First-principles data

Q: What does r2SCAN+rVV10 give for C2HO2Br3 (C2/c, No. 15)?
A: The b-axis hole mass mh,b is 3.6 m0 and the mh at 2° to [100] is 13 m0.

Q: What does r²SCAN give for Y2AuZn5 (Cmcm)?
A: The hyperbolic bandwidth is 0.00 eV and the mean imaginary dielectric constant ε₂ due to interband transitions at wavelengths of 800 to 2500 nm is 56.

Q: What does r2SCAN+SOC give for Na2AgNbSe4 (I-42m, No. 121)?
A: The r2SCAN band gap with spin-orbit coupling is 1.17 eV.

Task: estimate the r2SCAN+SOC result for TlAcSeS (R3m, No. 160).
Answer: r2SCAN band gap with spin-orbit coupling 2.25 eV